{"compound": "Mn3AuN", "space_group": "Pm-3m", "method": "DFT (r2SCAN)", "remark": "not the ground state", "net magnetization [Bohr magnetons per atom]": 2.2}
{"compound": "PtPd3Mn4", "space_group": "I4/mmm", "system": "-3.6% uniaxial strain along [100], other dimensions held", "method": "DFT (PBEsol)", "net magnetization [Bohr magnetons per atom]": 0.0}
{"compound": "Mn6GaSn2Si3", "space_group": "Cmmm", "system": "at 16 GPa", "method": "hybrid DFT (HSE06)", "remark": "doubtful: the cell isn't fully relaxed", "net magnetization [Bohr magnetons per atom]": 1.3}
{"compound": "CaMnBr5Cl", "space_group": "P1", "method": "MS0", "net magnetization [Bohr magnetons per atom]": 0.4}
{"compound": "V4SiS8", "space_group": "F-43m", "system": "on the lattice of V4SiSe8", "method": "hybrid DFT (HSE06)", "net magnetization [Bohr magnetons per atom]": 0.3}
{"compound": "Ta3Cr2MoCo3Pt3", "space_group": "P-1", "method": "DFT (PBEsol)", "net magnetization [Bohr magnetons per atom]": 0.1}
{"compound": "VZr2S3Se3", "space_group": "P3m1", "method": "r2SCAN+rVV10", "net magnetization [Bohr magnetons per atom]": 0.1}
{"compound": "GeCu2O4", "space_group": "C2/c", "system": "-1.2% uniaxial strain along [100]", "method": "DFT (PBEsol)", "net magnetization [Bohr magnetons per atom]": 0.0}
{"compound": "Ba2OsBiO6", "space_group": "R-3", "system": "at 3 GPa", "method": "HISS", "remark": "not the ground state", "net magnetization [Bohr magnetons per atom]": 0.3}
{"compound": "WCuNi2", "space_group": "I-4m2", "system": "on the lattice of WPtNi2", "method": "DFT (r2SCAN)", "net magnetization [Bohr magnetons per atom]": 0.0}
{"compound": "InGeCrF6", "space_group": "P3", "system": "on the lattice of InSnCrF6", "method": "DD-r2SCANH", "net magnetization [Bohr magnetons per atom]": 0.3}
{"compound": "MoNiAl", "space_group": "P-6m2", "method": "DFT (PBEsol)", "remark": "doubtful", "net magnetization [Bohr magnetons per atom]": 0.1}
{"compound": "MnW2Co3Pt3Ni3", "space_group": "P-1", "method": "DFT (r2SCAN)", "net magnetization [Bohr magnetons per atom]": 0.7}
{"compound": "WCo2", "space_group": "Fd-3m", "method": "DFT (r2SCAN)", "net magnetization [Bohr magnetons per atom]": 1.3}
{"compound": "Co6In2CN", "space_group": "Fm-3m", "method": "DFT (PBEsol)", "net magnetization [Bohr magnetons per atom]": 0.4}
{"compound": "L12 PtNi3", "system": "+2% biaxial strain in the (110) plane", "method": "SCAN", "net magnetization [Bohr magnetons per atom]": 0.7, "lab value": "unstrained PtNi3 (Cu3Au type, Pm-3m): saturation moment per atom 0.415 μB (0 K, ordered state)"}
{"compound": "RhNiAg4", "space_group": "Pmmm", "method": "optB86b-vdW", "net magnetization [Bohr magnetons per atom]": 0.1}
{"compound": "Mn3Pt2", "space_group": "P4/mmm", "method": "AM05", "remark": "not the ground state; doubtful", "net magnetization [Bohr magnetons per atom]": 1.8}
{"compound": "ErIrSi3", "space_group": "I4mm", "method": "HSE12s", "net magnetization [Bohr magnetons per atom]": 0.5}
{"compound": "Co2FeGa", "space_group": "P4/mmm", "method": "r2SCAN+rVV10", "net magnetization [Bohr magnetons per atom]": 1.3, "lab value": "Co2FeGa (Fm-3m): saturation moment per atom 1.29 μB"}
{"compound": "LaFeF6", "space_group": "Fm-3m", "method": "hybrid DFT (HSE06)", "net magnetization [Bohr magnetons per atom]": 0.6}
{"compound": "Fe3Co4Ge2", "space_group": "P-3m1", "method": "hybrid DFT (HSE06)", "net magnetization [Bohr magnetons per atom]": 1.8}
{"compound": "BaMoF6", "space_group": "R-3", "method": "DFT (r2SCAN)", "net magnetization [Bohr magnetons per atom]": 0.2}
{"compound": "CaRuPb2O6", "space_group": "R-3", "method": "revTPSS", "net magnetization [Bohr magnetons per atom]": 0.2}
{"compound": "VSe", "space_group": "P63/mmc", "system": "-2% uniaxial strain along [0001]", "method": "SCAN", "remark": "not the ground state", "net magnetization [Bohr magnetons per atom]": 1.5}
{"compound": "R-phase BiFeO3", "system": "-1% biaxial strain in the (0001) plane", "method": "DFT (r2SCAN)", "net magnetization [Bohr magnetons per atom]": 0.0, "lab value": "BiFeO3 (perovskite): saturation moment per atom 0.01 μB (in a saturating field, 5 K, weak ferromagnetism of canted antiferromagnet, epitaxial film, SQUID magnetometry)"}
{"compound": "AgMn2GaTe4", "space_group": "I-42m", "system": "on the lattice of AgMn2InTe4", "method": "MS0", "net magnetization [Bohr magnetons per atom]": 0.0}
{"compound": "YTiInAl", "space_group": "P4mm", "method": "DFT (PBEsol)", "remark": "not the ground state", "net magnetization [Bohr magnetons per atom]": 0.2}
{"compound": "Ba2ScRuO6", "space_group": "Fm-3m", "method": "DFT (r2SCAN)", "remark": "not the ground state", "net magnetization [Bohr magnetons per atom]": 0.3}
{"compound": "Ti2VIr2CuGa2", "space_group": "P-4m2", "method": "DFT (PBEsol)", "net magnetization [Bohr magnetons per atom]": 0.2}
{"compound": "Nb2Mn3Ge", "space_group": "R-3m", "method": "DFT (PBEsol)", "net magnetization [Bohr magnetons per atom]": 0.5}
{"compound": "NiMnCr4Se8", "space_group": "F-43m", "method": "DFT (r2SCAN)", "remark": "doubtful", "net magnetization [Bohr magnetons per atom]": 1.1}